ordered W$_{0.625}$Mo$_{0.375}$ in P2, #3, at 4 GPa / DFT-r2SCAN / longest Mo–neighbour distance in the first coordination sphere: 2.732 Å / volume change: -1.279 %
TaCrAlC in P6$_3$mc, #186 / PET-OMat-S (machine-learned potential) (remark: without LO-TO splitting) / highest phonon wavenumber at q = 0 (without LO–TO splitting): 644 cm-1
Ba$_3$SeTe$_2$ in P$\bar{6}$m2, #187 / HSE03 / calculated direct gap E$_g$,dir: 2.638 eV
ScInSe$_3$ in I$\bar{4}$m2, #119, +3% biaxial strain in the (001) plane / PET-OMAD-S (machine-learned potential) / volume per atom: 27.0 A^3/atom